First-principles data

Q: What does r2SCAN+U+rVV10 give for CuPd(HCO3)(NO3)3 (space group #4)?
A: The G-modulus is 9 GPa and the elastic modulus is 22 GPa.

Task: estimate the r2SCAN meta-GGA result for InNb6O11B2 (space group #164).
Answer: mass per unit volume 5.34 g/cm³, ΔE vs. competing phases 177 meV per atom, crystal binding energy relative to isolated atoms 6.47 eV per atom and DOS(E_F) 0.39 per eV per atom